## cubic V₆CuNi (space group Pm3̄)
WC results
electronic density of states near the Fermi level (within about 0.2 eV): 1.583 states/eV per atom